DFT results

amorphous AlO1.29N0.14/InGaAs2 / DFT (r2SCAN) (remark: a learned potential made the glass; this method failed its lab check) / density of the dielectric: 3.122 g cm⁻³ / optical permittivity of the dielectric: 2.936
amorphous Ti0.9Be0.1O1.9/GaN / DFT (r2SCAN) (remark: a learned potential made the glass) / density of the dielectric: 3.192 g cm⁻³ / optical permittivity of the dielectric: 4.401
amorphous Al0.8Ta0.2O1.7/GaN / DFT (r2SCAN) (remark: a learned potential made the glass) / density of the dielectric: 4.182 g cm⁻³ / optical permittivity of the dielectric: 2.951
amorphous Ti0.8Al0.2O1.9/3C-SiC / DFT (r2SCAN) (remark: a learned potential made the glass; this method failed its lab check) / density of the dielectric: 3.165 g cm⁻³ / optical permittivity of the dielectric: 4.156
amorphous Nb0.8Si0.2O2.4 on Si / DFT (r2SCAN) (remark: a learned potential made the glass; this method failed its lab check) / density of the dielectric: 3.516 g cm⁻³ / optical permittivity of the dielectric: 3.678
amorphous Al0.9Mg0.1O1.45/SiGe / DFT (r2SCAN) (remark: a learned potential made the glass; this method failed its lab check) / density of the dielectric: 3.007 g cm⁻³ / optical permittivity of the dielectric: 2.719
amorphous Al1O1.29N0.14 on Si / DFT (r2SCAN) (remark: a learned potential made the glass; this method failed its lab check) / density of the dielectric: 3.122 g cm⁻³ / optical permittivity of the dielectric: 2.936
amorphous Al0.9La0.1O1.5/MoTe2 monolayer / DFT (r2SCAN) (remark: a learned potential made the glass; this method failed its lab check) / density of the dielectric: 3.393 g cm⁻³ / optical permittivity of the dielectric: 2.827
amorphous Ca0.7Sc0.3O1.15/4H-SiC / DFT (r2SCAN) (remark: a learned potential made the glass) / density of the dielectric: 3.131 g cm⁻³ / optical permittivity of the dielectric: 3.486
amorphous Al0.8Dy0.2O1.5/GaN / DFT (r2SCAN) (remark: a learned potential made the glass) / density of the dielectric: 4.240 g cm⁻³ / optical permittivity of the dielectric: 2.916
amorphous SrO on InAlAs2 / DFT (r2SCAN) (remark: a learned potential made the glass; this method failed its lab check) / density of the dielectric: 4.264 g cm⁻³ / optical permittivity of the dielectric: 3.365
amorphous Al0.9Si0.1N1.03 on InAlAs2 / DFT (r2SCAN) (remark: a learned potential made the glass; this method failed its lab check) / density of the dielectric: 3.076 g cm⁻³ / optical permittivity of the dielectric: 4.421